According to r2SCAN+D3(BJ)-ATM, Ge substituting for In in Cu2InAlTe4 (space group I-4) (1 in 5) (remark: doubtful) has a net magnetic moment of the simulation cell (spin only) of 0.940 μ_B. At the r2SCAN meta-GGA level, a silicon substitutional on germanium (Si(Ge)) in filled skutterudite SrPt4Ge12 (8.33% Si) shows a length of lattice vector a of 8.658 Å, a ⟨d⟩ from the doped site to its 4 NNs of 2.453 Å and a relative change in volume per atom of -0.881 %. According to HSE06 hybrid DFT, the (11-20) surface of Al2WO6 (space group P-31m) (4.8 Å film) has a calculated band gap of 4.73 eV. According to MS-B86bl, the (010) surface of Al2BAs3 (space group Imm2) (11.4 Å film) has an ionization energy of 4.63 eV. According to HSE06 hybrid DFT, Ni substituting for Ge in ZrGeO4 (space group I41/a) (1 in 4) has a calculated largest energy gap near the Fermi level of 2.533 eV, a calculated HOMO-LUMO gap of 0.687 eV, a net magnetic moment of the simulation cell (spin only) of 4 μ_B and a largest local magnetic moment (spin contribution) of 2.192 μ_B. At the DFT (PBEsol) level, the (0001) surface of Mn3Ni (space group P63/mmc) (5.9 Å film) (remark: doubtful) shows a net magnetization of 0.32 μB/atom. According to HSE06 hybrid DFT, Cs2OsO2F4 (space group I4/mmm) (remark: doubtful) has a calculated largest energy gap near the Fermi level of 3.177 eV. At the TM level, SnBiSe3 (space group P21/m) shows an average DOS within approximately ±0.2 eV of the Fermi level of 0.384 states/eV per atom.